Task: estimate the r2SCAN+rVV10 result for C12H16CoN6O2S2 (space group P-1).
Answer: elastic constant C11 22.8 GPa, elastic constant C12 5.9 GPa, elastic constant C13 13.5 GPa, elastic constant C22 37.1 GPa, elastic constant C23 2.7 GPa and elastic constant C33 25.5 GPa

Q: What does DFT-r2SCAN give for Y3Zn2Ge4 (space group C2/m)?
A: The elastic constant C11 is 115 GPa, the elastic constant C12 is 67.9 GPa, the elastic constant C13 is 40.8 GPa, the elastic constant C22 is 163 GPa, the elastic constant C23 is 48.5 GPa and the elastic constant C33 is 160 GPa.

Task: estimate the r2SCAN+U result for Pb3Fe2F12 (space group P-1).
Answer: elastic constant C11 82.5 GPa, elastic constant C12 18.5 GPa, elastic constant C13 27.7 GPa, elastic constant C22 76.8 GPa, elastic constant C23 24.7 GPa and elastic constant C33 80.8 GPa

Q: What does DFT-r2SCAN give for BaBiNbO6 (space group P-31c)?
A: The elastic constant C11 is 177 GPa, the elastic constant C12 is 102 GPa, the elastic constant C13 is 45.8 GPa, the elastic constant C33 is 80.9 GPa, the elastic constant C44 is 28.9 GPa and the elastic constant C15 is 14.7 GPa.